DFT results

At the DD-r²SCANH level, YHOSe (P2₁/m, monoclinic) (under biaxial strain of -4.5% in the (001) plane) shows a calculated band gap of 3.39 eV.
At the r2SCAN level, K₂GeBr₄ (C2/m, monoclinic) (under biaxial strain of +0.5% in the (001) plane) shows a lattice constant a of 13.52 Å, a lattice constant b of 4.262 Å, a lattice constant c of 8.865 Å, a density of 3.463 g/cm³, a mean distance to the nearest neighbour of 2.963 Å and a shortest distance from Ge to its first shell of neighbours of 2.790 Å.
At the r2SCAN level, Li₂AgAuHfS₄ (I222, orthorhombic) shows a hole mass (harmonic mean over directions) of 0.791 m_e.
At the HSE06 level, Sn₂Ge₃Si₃ (Cm, monoclinic) shows an energy of formation of 0.08 eV/atom.
At the MACE-MPA-0 (machine-learned potential) level, In₃GaAl₂As₆ (P3m1, trigonal) shows an energy of formation of -0.31 eV/atom.
At the LDA level, CaZr₂Ni₂ (I4/mmm, tetragonal) shows a density of states within about 0.2 eV of the Fermi level of 0.570 states/eV per atom.
According to PBEsol+SOC, VRuIrPt (Pmmm) has a density of states within about 0.2 eV of the Fermi level of 0.561 states/eV per atom.
At the PBEsol level, CdBe₃S₂Te₂ (Pm, monoclinic) shows a mean electron mass of 0.23 m_e.
According to r²SCAN+D3(BJ), Si₂STe₃ (Cm, monoclinic) has a calculated smallest direct gap of 1.054 eV.
At the r²SCAN-L level, TaVN (P31m, trigonal) shows a volume of 12.0 Å³/atom.
At the PET-OMat-S (machine-learned potential) level, Tl2HgSiSe4 (I-42m) shows a volume of 28.8 Å³/atom.
According to AM05, MgRu₂B₂ (P4/mbm, tetragonal) has a volume of 10.4 Å³/atom.